Simulation summary

Si, indium–iron complex (In_Si–Fe_i), charge 0, spin 3/2, about C2v symmetry, nucleus: Si with 4 Si at 2.34 to 2.36 Å, 4.57 Å from the atom with the most spin, mean of 4 alike by HSE06 (remark: the isotropic part lacks core polarization) → Si-29 contact hyperfine constant -4.29 MHz, ²⁹Si dipolar hyperfine coupling T (A∥ = a_iso + 2T) -0.49 MHz